Calculated properties

Q: What does rev-vdW-DF2 give for adsorbed Ni atom on the Si-terminated (111) surface of NiSi₂ carrying 15.6 preadsorbed Si per nm² (in-plane cell area 1.15 nm²)?
A: The net Bader charge on the adsorbate is -0.34 e, the work function change on adsorption is 0.01 eV and the highest harmonic wavenumber of the adsorbate is 199 cm-1.

Task: estimate the rev-vdW-DF2 result for AlH(CH₃) on Al-terminated γ-TiAl(110) with 17.5 F nm⁻² preadsorbed (in-plane cell area 1.37 nm²) (remark: the surface itself rearranges; the layer rearranges into a lower form than its reference; the search may have missed a lower arrangement of the layer; may include a further rebuilding of the surface).
Answer: net Bader charge on the adsorbate 0.93 e, work function change on adsorption -0.09 eV and highest harmonic wavenumber of the adsorbate 3015 cm-1

Task: estimate the rev-vdW-DF2 result for SiH₂Cl on CoSi₂(111), Si-terminated, precovered with iPr-dad (0.7 nm⁻²) (1.49 nm² cell, iPr-dad: 1,4-diisopropyl-1,4-diazabutadiene).
Answer: net Bader charge on the adsorbate -0.12 e, work function change on adsorption 0.30 eV and highest harmonic wavenumber of the adsorbate 2074 cm-1

Q: What does rev-vdW-DF2 give for the BOC(CH₃)(CHC(CH₃)(O)) surface species on Pt(111)?
A: The net Bader charge on the adsorbate is 0.43 e, the work function change on adsorption (one adsorbate per 1.29 nm²) is -0.92 eV and the highest harmonic wavenumber of the adsorbate is 3062 cm-1.

Q: What does r2SCAN+rVV10 give for NH2 adsorbed on GaN(0001), with three Cl for every four top Ga atoms (coverage 0.95 per nm², intact) (remark: distant slab atoms move, so it may depend on the cell's size; the slab has an unscreened polarization field)?
A: The net Bader charge on the adsorbate is -0.04 e, the vacuum level shift on adsorption is -0.12 eV and the magnitude of the adsorbate's Hirshfeld spin moment is 0.69 μB.

Task: estimate the rev-vdW-DF2 result for I adsorbed on the Al/Rh-terminated (110) surface of RhAl with 6.9 preadsorbed Cl atoms per nm² (in-plane cell area 1.01 nm²).
Answer: net Bader charge on the adsorbate -0.35 e, work function change on adsorption -0.01 eV and highest harmonic wavenumber of the adsorbate 116 cm-1

Task: estimate the rev-vdW-DF2 result for atomic I adsorbed on Al-terminated θ-CuAl2(001) precovered with 15.7 Al per nm² (1.46 nm² cell).
Answer: net Bader charge on the adsorbate -0.70 e, work function change on adsorption 0.31 eV and highest harmonic wavenumber of the adsorbate 125 cm-1

Task: estimate the rev-vdW-DF2 result for adsorbed Rh(C₂H₄)₂(acac) on rhodium (111) carrying 10.2 Si adatoms/nm² (1.57 nm² cell, acac: acetylacetonate) (remark: the surface itself rearranges; a bond is so stretched that an adsorbate may be little more than its pieces; an adsorbed state may be short-lived).
Answer: net Bader charge on the adsorbate -2.31 e, work function change on adsorption -0.80 eV and highest harmonic wavenumber of the adsorbate 3125 cm-1

Task: estimate the rev-vdW-DF2 result for Al(N(CH3)2)(acac) adsorbed on Al-terminated NiAl(100) (acac: acetylacetonate).
Answer: net Bader charge on the adsorbate -2.39 e, work function change on adsorption (one adsorbate per 1.49 nm²) -0.29 eV and highest harmonic wavenumber of the adsorbate 3033 cm-1

Q: What does rev-vdW-DF2 give for atomic Cl adsorbed on Si-terminated Mo3Si(110) precovered with 5.9 O per nm² (1.35 nm² cell)?
A: The net Bader charge on the adsorbate is -0.72 e, the work function change on adsorption is 0.20 eV and the highest harmonic wavenumber of the adsorbate is 317 cm-1.

Task: estimate the rev-vdW-DF2 result for SiH₂Cl₂(ads) on (Ni,Si)-terminated NiSi(111) with CH₂CHCH₂(ads) already present at 1.7 nm⁻² (in-plane cell area 1.16 nm²).
Answer: net Bader charge on the adsorbate -0.04 e, work function change on adsorption -0.16 eV and highest harmonic wavenumber of the adsorbate 2210 cm-1

Q: What does rev-vdW-DF2 give for SiH3 adsorbed on Ru/Si-terminated CsCl-type RuSi(110) precovered with 2.1 tmm per nm² (0.97 nm² cell, tmm: trimethylenemethane)?
A: The net Bader charge on the adsorbate is 0.05 e, the work function change on adsorption is 0.00 eV and the highest harmonic wavenumber of the adsorbate is 2082 cm-1.

Task: estimate the rev-vdW-DF2 result for adsorbed SiH₂I on Si-terminated NbSi₂(10-12) carrying 9.1 pre-adsorbed Cl per nm² (in-plane cell area 1.53 nm²) (remark: the surface itself rearranges; the layer rearranges into a higher form than its reference, and a lower one may exist; the layer has a lower arrangement that the search missed; the search may have missed a lower arrangement of the layer; may include a further rebuilding of the surface).
Answer: net Bader charge on the adsorbate 0.05 e, work function change on adsorption 0.07 eV and highest harmonic wavenumber of the adsorbate 2200 cm-1

Task: estimate the rev-vdW-DF2 result for MoO2(acac)2 adsorbed on Mo(321) precovered with 7.8 O per nm² (1.67 nm² cell, acac: acetylacetonate).
Answer: net Bader charge on the adsorbate -1.07 e, work function change on adsorption -1.07 eV and highest harmonic wavenumber of the adsorbate 3112 cm-1

Task: estimate the rev-vdW-DF2 result for AlI₃ on Al/Sc-terminated Al₃Sc(111) with 5.2 preadsorbed I atoms/nm² (in-plane cell area 1.16 nm²) (remark: an adsorbed state may be short-lived).
Answer: net Bader charge on the adsorbate -0.70 e, work function change on adsorption 0.55 eV and highest harmonic wavenumber of the adsorbate 311 cm-1

Task: estimate the rev-vdW-DF2 result for Ir(100) with adsorbed cyclo-CCH₂CH₂CCHCH₂CHCH.
Answer: net Bader charge on the adsorbate -0.48 e, work function change on adsorption (one adsorbate per 1.19 nm²) -1.21 eV and highest harmonic wavenumber of the adsorbate 3020 cm-1

Q: What does r2SCAN+rVV10 give for CoCp2 adsorbed on Ge(100)-(2×1), with one OH and one H on each dimer, and every OH on the same side of the row (coverage 0.78 per nm², intact) (remark: the gap nearly closes, so it's sensitive to the cell and method)?
A: The net Bader charge on the adsorbate is 0.15 e, the vacuum level shift on adsorption is -0.62 eV and the magnitude of the adsorbate's Hirshfeld spin moment is 0.87 μB.

Task: estimate the r2SCAN+rVV10 result for aminated m-HfO₂(001) (3.8 bridging NH₂, 3.8 bridging OH per nm²) with adsorbed MoF₆ (molecular adsorption, coverage 0.95 nm⁻²) (remark: the surface is metastable, as it has a lower form; at best metastable, as a reacted form is lower in r2SCAN+rVV10).
Answer: net Bader charge on the adsorbate -0.53 e and vacuum level shift on adsorption 1.21 eV

Task: estimate the rev-vdW-DF2 result for SiHCl2 adsorbed on Co/Si-terminated CoSi(100) precovered with 1.9 (EtCp) per nm² (1.56 nm² cell).
Answer: net Bader charge on the adsorbate -0.20 e, work function change on adsorption 0.27 eV and highest harmonic wavenumber of the adsorbate 1662 cm-1

Q: What does rev-vdW-DF2 give for Ti(N(CH₃)₂)3 adsorbed on Si/Ti-terminated Ti₅Si₃(0001) (remark: the program warned about an electronic state)?
A: The net Bader charge on the adsorbate is -0.36 e, the work function change on adsorption (one adsorbate per 1.44 nm²) is -0.88 eV and the highest harmonic wavenumber of the adsorbate is 3038 cm-1.

Q: What does rev-vdW-DF2 give for Hf(HF)NF on Hf/N-terminated HfN(100) (remark: some starts fell apart, so it may be short-lived)?
A: The net Bader charge on the adsorbate is -0.90 e, the work function change on adsorption (one adsorbate per 1.03 nm²) is 0.88 eV and the highest harmonic wavenumber of the adsorbate is 2749 cm-1.

Task: estimate the rev-vdW-DF2 result for H* on Ru(0001) with 4.9 pre-adsorbed I* per nm² (in-plane cell area 1.02 nm²).
Answer: net Bader charge on the adsorbate -0.23 e, work function change on adsorption 0.01 eV and highest harmonic wavenumber of the adsorbate 1220 cm-1

Task: estimate the r2SCAN+rVV10 result for octafluorocyclobutane adsorbed on a free monolayer of WS2 (molecular adsorption, coverage 0.72 nm⁻²).
Answer: net Bader charge on the adsorbate -0.04 e and vacuum level shift on adsorption -0.03 eV

Task: estimate the rev-vdW-DF2 result for IrCl(CO)₃ on Al/Ir-terminated IrAl(110) with 3.9 preadsorbed Al atoms/nm² (in-plane cell area 1.02 nm²) (remark: an adsorbed state may be short-lived; it may split as it lands).
Answer: net Bader charge on the adsorbate -1.39 e, work function change on adsorption 0.02 eV and highest harmonic wavenumber of the adsorbate 2038 cm-1

Q: What does rev-vdW-DF2 give for AlH on the Al-terminated (10-11) surface of Ni₂Al₃?
A: The net Bader charge on the adsorbate is 0.25 e, the work function change on adsorption (one adsorbate per 1.21 nm²) is 0.42 eV and the highest harmonic wavenumber of the adsorbate is 1834 cm-1.

Q: What does r2SCAN+rVV10 give for octafluorocyclobutane adsorbed on bare Al(111) (molecular adsorption, coverage 0.91 nm⁻²) (remark: some Bader basins are ill defined)?
A: The net Bader charge on the adsorbate is -0.08 e.

Q: What does rev-vdW-DF2 give for SiH2CH3 adsorbed on Si-terminated tetragonal MoSi2(112) precovered with 1.8 C6H6 per nm² (1.65 nm² cell)?
A: The net Bader charge on the adsorbate is 0.00 e, the work function change on adsorption is 0.06 eV and the highest harmonic wavenumber of the adsorbate is 3017 cm-1.

Q: What does r2SCAN+rVV10 give for RuCp2 adsorbed on Si(100)-(2×1), with one Br on each dimer atom (molecular adsorption, coverage 0.85 nm⁻²)?
A: The net Bader charge on the adsorbate is 0.03 e and the vacuum level shift on adsorption is -0.27 eV.

Task: estimate the r2SCAN+rVV10 result for the SiH₂I₂/GaAs(110) adsorption system with a bare substrate (molecular adsorption, coverage 0.74 nm⁻²) (remark: at best metastable, as a reacted form is lower in r2SCAN+rVV10).
Answer: net Bader charge on the adsorbate 0.09 e and vacuum level shift on adsorption -0.66 eV

Q: What does rev-vdW-DF2 give for Ta(NH3)Cp(CO)3 adsorbed on N-terminated ε-TaN(10-11) (remark: some starts fell apart, so it may be short-lived)?
A: The net Bader charge on the adsorbate is -2.32 e, the work function change on adsorption (one adsorbate per 1.96 nm²) is -0.74 eV and the highest harmonic wavenumber of the adsorbate is 3454 cm-1.

Q: What does rev-vdW-DF2 give for CH₂C(C)O on Al/Ru-terminated RuAl(110)?
A: The net Bader charge on the adsorbate is -1.52 e, the work function change on adsorption (one adsorbate per 1.01 nm²) is 0.02 eV and the highest harmonic wavenumber of the adsorbate is 3138 cm-1.

Task: estimate the r2SCAN+rVV10 result for WCl₅ adsorbate on the (110) face of fluorinated rutile TiO₂, 5.2 terminal F/nm² and 5.2 bridging F/nm² (molecular adsorption, coverage 0.87 nm⁻²) (remark: a self-trapped state could be lower; the gap nearly closes, so it's sensitive to the cell and method; the surface is metastable, as it has a lower form).
Answer: net Bader charge on the adsorbate 0.65 e, vacuum level shift on adsorption -1.10 eV and magnitude of the adsorbate's Hirshfeld spin moment 0.16 μB